DFT results

When Y4Rh9Si5 (R-3m) is calculated with r²SCAN, the bulk resistivity times mean free path along the axis where the product is largest is 32.3 ×10⁻¹⁶ Ω m².